Computed values

When the (100) facet of Hf2WSi2 (hafnium tungsten silicide) (space group P4/mbm) (13.2-Å-thick slab) is calculated with HSE06, the density of states N(E) averaged over approximately E_F ± 0.2 eV is 0.510 states/eV per atom.
We ran HSE06 on the (11-20) facet of YAgAl intermetallic (space group P-6m2) (11.4-Å-thick slab) (remark: doubtful: the cells may differ in a second way, such as a distortion that only some of them made, so their differences needn't come from the stated change) and found that its density of states N(E) averaged over approximately E_F ± 0.2 eV is 0.510 states/eV per atom.
We ran PBEsol on a (001) thin film of FeNi2 intermetallic (ca. 9 Å thick, outermost iron exchanged for platinum) and found that its density of states N(E) averaged over approximately E_F ± 0.2 eV is 1.013 states/eV per atom, its spin polarization near the Fermi level is -51.29 % and its maximum site-projected spin moment is 2.762 μ_B.
When the (100) facet of La2AlSi (lanthanum aluminum silicide) (space group P2_1/m) (17.5-Å-thick slab) is calculated with WC, the density of states N(E) averaged over approximately E_F ± 0.2 eV is 1.116 states/eV per atom.
We ran PBEsol on the (100) surface of BaScSi (space group P4/nmm) (9.5 Å film) and found that its density of states N(E) averaged over approximately E_F ± 0.2 eV is 1.228 states/eV per atom.
We ran r2SCAN on the (010) facet of Sc3Co2Si4 (scandium cobalt silicide) (space group C2/m) (5.8-Å-thick slab) and found that its density of states N(E) averaged over approximately E_F ± 0.2 eV is 0.748 states/eV per atom.
We ran PBEsol on a Hf2ZrC2N(11-20) slab (space group P3m1) (8.1-Å-thick slab) and found that its density of states N(E) averaged over approximately E_F ± 0.2 eV is 0.283 states/eV per atom.
We ran WC on V4Pt5Au (space group P4/mmm) and found that its density of states N(E) averaged over approximately E_F ± 0.2 eV is 0.710 states/eV per atom.
When a La5CS4(110) slab (space group I4/m) (6.4-Å-thick slab) is calculated with r2SCAN, the density of states N(E) averaged over approximately E_F ± 0.2 eV is 0.514 states/eV per atom.
When the (100) facet of Zr4CoNi intermetallic (space group I422) (9.5-Å-thick slab) is calculated with v2-sregTM, the density of states N(E) averaged over approximately E_F ± 0.2 eV is 1.036 states/eV per atom.
We ran HISS on an YCuBC(100) slab (space group P4/nmm) (5.3-Å-thick slab) and found that its density of states N(E) averaged over approximately E_F ± 0.2 eV is 0.100 states/eV per atom.
When the (100) facet of BaMg2AgGa intermetallic (space group I4mm) (7.0-Å-thick slab) is calculated with optB88-vdW (remark: doubtful), the density of states N(E) averaged over approximately E_F ± 0.2 eV is 0.838 states/eV per atom.
When the (100) surface of Co2PtNi3Al6 (space group P2/m) (12.2 Å film) is calculated with AM05, the density of states N(E) averaged over approximately E_F ± 0.2 eV is 0.574 states/eV per atom and the maximum site-projected spin moment is 0.002 μ_B.
When a Nb2Mo2CN3(110) slab (space group P2/m) (10.2-Å-thick slab) is calculated with HSE06, the density of states N(E) averaged over approximately E_F ± 0.2 eV is 0.306 states/eV per atom.
When the (110) facet of VPt3Zn2 intermetallic (space group P4/mmm) (7.8-Å-thick slab) is calculated with r2SCAN+SOC, the density of states N(E) averaged over approximately E_F ± 0.2 eV is 0.667 states/eV per atom.
We ran HSE06 on the (110) surface of Au2Ag12In5 (space group C2/m) (13.3 Å film) (remark: doubtful) and found that its density of states N(E) averaged over approximately E_F ± 0.2 eV is 0.261 states/eV per atom.
When a (100) thin film of Pd2Au3In2 intermetallic (≈9-Å-thick layer, indices in the ordered crystal's lattice basis) is calculated with PBEsol (remark: doubtful), the density of states N(E) averaged over approximately E_F ± 0.2 eV is 0.421 states/eV per atom.
When a Mn2Ag2AsS6(110) slab (space group C2/m) (5.1-Å-thick slab) is calculated with r2SCAN (remark: not the ground state), the density of states N(E) averaged over approximately E_F ± 0.2 eV is 0.537 states/eV per atom, the spin polarization near the Fermi level is 60.56 % and the maximum site-projected spin moment is 3.705 μ_B.
When the (010) facet of Ti2TaMo6 intermetallic (space group C2/m) (6.6-Å-thick slab) is calculated with optB88-vdW, the density of states N(E) averaged over approximately E_F ± 0.2 eV is 1.203 states/eV per atom.
When the (11-20) facet of RuNi2Cu2 intermetallic (space group R-3m) (8.9-Å-thick slab) is calculated with PBEsol, the density of states N(E) averaged over approximately E_F ± 0.2 eV is 1.174 states/eV per atom.
When the (100) facet of Ni2Si (nickel silicide) (space group P4/nmm) (8.5-Å-thick slab) is calculated with HSE03, the density of states N(E) averaged over approximately E_F ± 0.2 eV is 0.207 states/eV per atom.
We ran r2SCAN on a (100) film of SrPtAuSn2 (about 9 Å thick (on the ordered crystal's own axes), with In for the outermost Sn) (remark: doubtful) and found that its density of states N(E) averaged over approximately E_F ± 0.2 eV is 0.507 states/eV per atom.
We ran PBEsol on the (100) facet of LuFe4Ge2 (lutetium iron germanide) (space group P4_2/mnm) (3.5-Å-thick slab) and found that its density of states N(E) averaged over approximately E_F ± 0.2 eV is 0.794 states/eV per atom, its spin polarization near the Fermi level is -10.18 % and its maximum site-projected spin moment is 2.424 μ_B.
When the (010) facet of LaYPt2 intermetallic (space group Amm2) (5.7-Å-thick slab) is calculated with PBEsol, the density of states N(E) averaged over approximately E_F ± 0.2 eV is 0.804 states/eV per atom.